Calculations on the (110) surface plane of C11b Ti2Pd (6.6 Å thin film) with PET-OMAD-S (machine-learned potential) yield a surface energy per unit area of 2.0 J/m^2.
Calculations on the (100) surface plane of monoclinic Ti2WSi6 (C2/m) (8.1 Å thin film) with GGA-PBE (remark: doubtful: it includes the strain energy of another functional's geometry) yield a surface energy per unit area of 1.7 J/m^2.
With GGA-PBEsol, we obtain for the (100) surface plane of Pt2Mo-type VNi2 (6.2 Å thin film) a surface energy per unit area of 3.0 J/m^2.
Calculations on the (001) surface plane of pyrite-type PdSb2 (9.7 Å thin film) with vdW-DF-C09 (remark: doubtful: it includes the strain energy of another functional's geometry) yield a surface energy per unit area of 0.9 J/m^2.
Calculations on the (11-20) surface plane of CuPt-ordered In2AsSb (R3m) (8.9 Å thin film) with GGA-PBEsol yield a surface energy per unit area of 0.4 J/m^2.
With DFT-LDA, we obtain for the (11-20) surface plane of trigonal Mg2Zn2S3Se (P3m1) (9.9 Å thin film) (remark: doubtful: it includes the strain energy of another functional's geometry) a surface energy per unit area of 0.6 J/m^2.
With GGA-PBEsol, we obtain for the (100) surface of BaSeS3 (P21/m) (5.4 Å film) a surface energy per unit area of 0.3 J/m^2.
Calculations on the (11-20) surface plane of trigonal InAlN2 (P3m1) (5.0 Å thin film) with PET-MAD-S 1.6 (machine-learned potential) yield a surface energy per unit area of 1.7 J/m^2.
Calculations on the (111) surface of NiSi2 (Fm-3m) (9.4 Å film) with AM05 (remark: doubtful: it includes the strain energy of another functional's geometry) yield a surface energy per unit area of 1.2 J/m^2.
With PET-OMat-S (machine-learned potential), we obtain for the (100) surface plane of tetragonal WSi2 (I4/mmm) (6.5 Å thin film) a surface energy per unit area of 2.6 J/m^2.
Calculations on the (100) surface plane of orthorhombic La4N2Se3 (Pnnm) (14.4 Å thin film) with GGA-PBE yield a surface energy per unit area of 1.0 J/m^2.
Calculations on the (11-20) surface plane of hexagonal CoSe (P63/mmc) (5.3 Å thin film) with GGA-PBEsol yield a surface energy per unit area of 0.7 J/m^2.